DFT results

With r2SCAN, we obtain for orthorhombic AuTaS<sub>3</sub> [Pnma, no. 62] a principal EFG component V<sub>zz</sub> at the Au site of -15.7 ×10²¹ V/m², a (V<sub>xx</sub> − V<sub>yy</sub>)/V<sub>zz</sub> at the Au site of 0.37, an unsigned quadrupole coupling constant (QCC) of Au of 208 MHz, a highest-frequency Au NQR line of 106 MHz and a (V<sub>xx</sub> − V<sub>yy</sub>)/V<sub>zz</sub> at the Ta site of 0.27.